Task: estimate the HSE06 result for S on O's site next to a vacancy of O in monoclinic HfO2 (P21/c) (on the O site with 3 Hf neighbours at a mean 2.08 Å and the O site with 3 Hf neighbours at a mean 2.08 Å, net spin 1 μB at charge +3 and 0 μB at charge +2, in a metastable form at charge +3) (remark: it has rearranged away from the named sites; one charge is never the lowest (negative U); the host also self-traps holes; such energies were too low in their lab check).
Answer: vertical photoionization energy for hole emission from charge state +3 1.98 eV